{"formula": "tetragonal CuSrLi3N2", "sg": "I41md", "xc": "DFT-HSE06", "calculated E_gap [eV]": 1.34}